When CuPbF6 [P-1] (+1.5% shear strain between [001] and [100]) is calculated with DFT (r2SCAN), the computed E_gap is 0.00 eV.